First-principles data

| Compound | Symmetry | Case | Functional | Remark | Result |
|---|---|---|---|---|---|
| YWN₃ | C2/c | free holes | r²SCAN+SOC | - | Seebeck coefficient at 600 K (doping 1e+18 per cm³) 651 μV/K; Seebeck coefficient at 600 K (doping 1e+19 per cm³) 454 μV/K; Seebeck coefficient at 600 K (doping 1e+20 per cm³) 262 μV/K; Seebeck coefficient at 600 K (doping 1e+21 per cm³) 122 μV/K |
| BaGa₄ | I4/mmm | - | r²SCAN | - | resistivity rise at 300 K 0.35 % per K; resistivity at 77 K 4.0 μΩ cm; resistivity of 8nm wire along best of three axes at 300 K 41 μΩ cm; current weighted mean free path at 300 K 10 nm; Drude lifetime at 300 K 10 fs; electronic thermal conductivity by Wiedemann Franz at 300 K 34 W/(m K) |
| CsTmZnSe3 | Cmcm | at 600 K | r²SCAN+rVV10 | - | lattice thermal conductivity within one 100 nm grain (a) 1.1 W/(m K); lattice thermal conductivity within one 100 nm grain (b) 0.31 W/(m K); lattice thermal conductivity within one 100 nm grain (c) 0.70 W/(m K) |
| C₄H₁₂F₂Ga₂N₂O₈P₂ | P-1 | free holes | r²SCAN+SOC | The holes are so heavy that they may hop rather than move in bands, which the calculation assumes | highest power factor over relaxation time (300 K) 8.3 ×10¹⁰ W/(m K² s); highest power factor over relaxation time (600 K) 10 ×10¹⁰ W/(m K² s); highest power factor over relaxation time (900 K) 10 ×10¹⁰ W/(m K² s) |
| double perovskite Ca₃TeO₆ | - | at 300 K | r²SCAN | - | lattice thermal conductivity 3.3 W/(m K); isotopically pure lattice thermal conductivity 3.3 W/(m K); lattice thermal conductivity in 100 nm grains 2.6 W/(m K); lattice thermal diffusivity 1.3 mm²/s; isochoric heat capacity 2.48 MJ/(m³ K); heat capacity weighted anharmonic linewidth percent of frequency 2.9 |
| ordered Hf₀.₅Zr₀.₅O₂ | Cmmm | Zr 3d5/2 XPS peak | HSE06 | - | binding energy from the valence band top 178.22 eV |
| Ca₂MgMoN₄ | Pmn2₁ | free holes | r²SCAN+SOC | - | Seebeck coefficient at 600 K (doping 1e+18 per cm³) 724 μV/K; Seebeck coefficient at 600 K (doping 1e+19 per cm³) 526 μV/K; Seebeck coefficient at 600 K (doping 1e+20 per cm³) 329 μV/K; Seebeck coefficient at 600 K (doping 1e+21 per cm³) 150 μV/K |
| YScCF2 | P3m1 | - | r²SCAN | - | rms displacement along one axis at 0 K (Y) 0.035 Å; rms displacement along one axis at 0 K (Sc) 0.044 Å; rms displacement along one axis at 0 K (C) 0.057 Å; rms displacement along one axis at 0 K (F) 0.060 Å |
| RbNa₂BO₃ | Pmmn | - | r²SCAN | - | electronic permittivity 2.50; ionic permittivity 3.95; refractive index 1.58; birefringence 0.049; reflectance below the gap 0.051; electronic polarisability 7.58 Å³ per formula unit |
| LiLa2VO6 | P-1 | at 300 K | r²SCAN | - | frequency below which heat is carried in 100 nm grains (50%) 76 cm-1; frequency below which heat is carried in 100 nm grains (90%) 349 cm-1 |
| Sc₂TeO₆ | P321 | - | r²SCAN | - | energy of formation -2.70 eV per atom |
| ordered Cd₀.₂Zn₀.₈Te₀.₈Se₀.₂ | Imm2 | Se 3d XPS peak, reference: 2H-NbSe2, in space group 194 | r²SCAN | - | binding energy from the valence band top 53.70 eV; binding energy shift 0.60 eV; initial state part of the shift -0.02 eV; screening part of the shift 0.62 eV |
| Sr₃InRhO₆ | R-3c | at 300 K | r²SCAN | - | lattice thermal conductivity 5.6 W/(m K); isotopically pure lattice thermal conductivity 5.6 W/(m K); lattice thermal conductivity in 100 nm grains 4.0 W/(m K); lattice thermal diffusivity 2.3 mm²/s; isochoric heat capacity 2.48 MJ/(m³ K); heat capacity weighted anharmonic linewidth percent of frequency 1.9 |
| Ba₄Cu₂O₇ | P2₁/c | at 600 K | r²SCAN | - | lattice thermal conductivity within one 100 nm grain (a) 1.5 W/(m K); lattice thermal conductivity within one 100 nm grain (b) 1.5 W/(m K); lattice thermal conductivity within one 100 nm grain (c) 1.6 W/(m K) |
| SrO₂ | I4/mmm | - | r²SCAN | - | percent change of axes for 1 percent of volume (a) 0.26; percent change of axes for 1 percent of volume (c) 0.48 |
| Ba₂PdO₃ | Immm | - | r²SCAN | has imaginary modes | most imaginary phonon frequency -24 cm-1 |